With r2SCAN meta-GGA, we obtain for MoSi7C8 [R3m, #160] (+1% uniaxial strain along [0001]) an average transverse strain of -0.107 %.

With PBE+D3(BJ), we obtain for WVSe4 [P-6m2, #187] (-0.75% uniaxial strain along [1-100]) an average transverse strain of 0.143 %.

With GGA-PBEsol, we obtain for wurtzite ZnO [P6_3mc, #186] (-0.75% uniaxial strain along [11-20]) an average transverse strain of 0.276 %.

With GGA-PBEsol, we obtain for Li2NbAsO6 [R3, #146] (-1.5% uniaxial strain along [0001]) an average transverse strain of 0.103 %.

With GGA-PBEsol, we obtain for InAl4P2As3 [R3m] (+2% uniaxial strain along [0001]) an average transverse strain of -0.424 %.

With GGA-PBE, we obtain for FeI3O9 [P6_3, #173] (+2.4% uniaxial strain along [0001]) (remark: not the ground state) an average transverse strain of -0.528 %.

Calculations on chalcopyrite CuGaTe2 (-0.75% uniaxial strain along [001]) with GGA-PBE yield an average transverse strain of 0.264 %.

With r2SCAN meta-GGA, we obtain for CaCu2O2 [I4_1/amd, #141] (-1.6% uniaxial strain along [110]) an average transverse strain of 0.451 %.

With GGA-PBEsol, we obtain for KLaSn2O6 [P4/mmm, #123] (+3% uniaxial strain along [001]) an average transverse strain of -0.728 %.

Calculations on Zr2SeTe3 [P3m1, #156] (+1.2% uniaxial strain along [1-100]) with rVV10 yield an average transverse strain of -0.338 %.

Calculations on 2H-CuInO2 [P6_3/mmc, #194] (+1% uniaxial strain along [0001]) with GGA-PBEsol yield an average transverse strain of -0.415 %.

Calculations on VHfCN [R3m, #160] (+1% uniaxial strain along [1-100]) with GGA-PBEsol yield an average transverse strain of -0.234 %.

With GGA-PBEsol, we obtain for HfZrCrN3 [P3m1, #156] (+0.75% uniaxial strain along [1-100]) an average transverse strain of -0.204 %.

With r2SCAN meta-GGA, we obtain for PbCdTe2 [R-3m, #166] (-1.2% uniaxial strain along [0001]) an average transverse strain of 0.421 %.

With GGA-PBEsol, we obtain for SiGe [P3m1, #156] (+1.2% uniaxial strain along [11-20]) an average transverse strain of -0.243 %.

With GGA-PBEsol, we obtain for Ti2Ta2Co5Ni [P4mm] (+1% uniaxial strain along [001]) an average transverse strain of -0.341 %.

Calculations on TiMoSeTe3 [P3m1, #156] (-4.5% uniaxial strain along [11-20]) with rev-vdW-DF2 yield an average transverse strain of 1.482 %.

With GGA-PBE, we obtain for GeSiS4 [I-4, #82] (-1.5% uniaxial strain along [001]) an average transverse strain of 0.749 %.

With PBE+D3(BJ), we obtain for W2MoReSe8 [P3m1, #156] (+2% uniaxial strain along [1-100]) an average transverse strain of -0.362 %.

Calculations on cadmoselite (CdSe) (-1% uniaxial strain along [0001]) with GGA-PBE yield an average transverse strain of 0.304 %.

Calculations on delta-WN [P-6m2, #187] (+0.8% uniaxial strain along [1-100]) with GGA-PBE yield an average transverse strain of -0.202 %.

Calculations on CdZn3S3Se [R3m, #160] (-0.5% uniaxial strain along [0001]) with GGA-PBEsol yield an average transverse strain of 0.133 %.

With PBE+D3(BJ), we obtain for Ga2SeS [P3m1, #156] (+1% uniaxial strain along [1-100]) an average transverse strain of -0.232 %.

Calculations on AlBAs2 [R3m, #160] (+3.6% uniaxial strain along [1-100]) with GGA-PBE yield an average transverse strain of -0.622 %.

With GGA-PBEsol, we obtain for Cd5S4Te [R3m, #160] (+1.5% uniaxial strain along [0001]) an average transverse strain of -0.465 %.

Calculations on Ba2LaFe3O9 [P-3m1, #164] (+2% uniaxial strain along [11-20]) with DFT-LDA yield an average transverse strain of -0.485 %.

With GGA-PBEsol, we obtain for PbSnSeTe [P4/mmm, #123] (+1% uniaxial strain along [110]) an average transverse strain of -0.044 %.

With GGA-PBE, we obtain for InGaZnO4 [R3m, #160] (-0.75% uniaxial strain along [1-100]) an average transverse strain of 0.258 %.

With GGA-PBEsol, we obtain for InAlP2 [P-4m2, #115] (-3% uniaxial strain along [001]) an average transverse strain of 1.071 %.

Calculations on Fe4SnSi3 [R3] (+0.5% uniaxial strain along [0001]) with GGA-PBE yield an average transverse strain of -0.132 %.

Calculations on ZrN [P6_3/mmc, #194] (-1.5% uniaxial strain along [11-20]) with DFT-LDA yield an average transverse strain of 0.341 %.

With GGA-PBE, we obtain for BAlSb2 [P-4m2] (+1.2% uniaxial strain along [110]) an average transverse strain of -0.354 %.